* TiO$_2$-II [Pbcn], indium-on-titanium substitution, 1 in every 16 substituted: HSE12 calculated occupied-unoccupied gap 2.506 eV, net spin magnetization integrated over the cell 1 μ_B, largest local spin magnetic moment μ$_{spin}$ 0.480 μ_B
* InGaBAs$_3$ [P1], iron-on-gallium substitution (site 2 of 2), 1 in every 4 substituted: HSE06 (remark: doubtful: the cell isn't fully relaxed) calculated occupied-unoccupied gap 0.000 eV, net spin magnetization integrated over the cell 3.75 μ_B, largest local spin magnetic moment μ$_{spin}$ 3.338 μ_B